Simulation summary

HSE06 (relaxed in HSE06) gives Cl on O's site in amorphous InGaZnO4 of low density (5.24 g/cm³) (at an O site originally bonded to Ga at 1.82 Å, In at 2.15 Å, In at 2.19 Å) (remark: a learned potential made the glass; not checked against measurements; one site in one model) a Fermi level, counted upwards from the conduction band minimum, at which the ion takes two electrons and parts into a neutral O vacancy and a distant ion (charge +1) of 0.26 eV.